Calculated properties

compound; symmetry; system; functional; result
Pd₆Co; C2/m; -; EAM (force field); average volume per atom 14.3 Å3/atom
C₈H₂₀AuF₆N₄P; C2/m; external pressure of 1 GPa; rVV10; calculated band gap 3.28 eV
ScTi₂FeO₆; R3; -; PBEsol+SOC; "DOS near E_F (about ±0.2 eV) 0.389 states/eV per atom; largest atomic spin magnetic moment 3.432 Bohr magnetons; maximum absolute local orbital moment 0.090 Bohr magnetons"
SrCu₂GeSb₂; P3̄m1; (0001) biaxial strain, ε = +2%; r²SCAN+SOC; average volume per atom 23.1 Å3/atom